We ran HSE on O interstitial defect in the vicinity of the monoclinic HfO2(001)/a-SiO2 interface (2.1 Å into the monoclinic HfO2 from interface 1, bonded to 1 O at charge +2, bonded to 1 Hf + 2 Si at charge -2) (remark: one site in one model; a metastable level; includes a wider rearrangement of the stack; the defect moves or rebonds away from this site; not converged with the cell's size; this method missed its lab check; includes rebonding) and found that its vertical level above valence band of monoclinic HfO2 (charge -1 to -2) is 3.88 eV, its relaxation energy after the vertical transition (charge -1 to -2) is 1.92 eV, its vertical level above valence band of monoclinic HfO2 (charge -2 to -1) is 0.50 eV, its relaxation energy after the vertical transition (charge -2 to -1) is 1.46 eV and its mass-weighted displacement ΔQ between the charge states (-1/-2) is 13.8 amu^½ Å.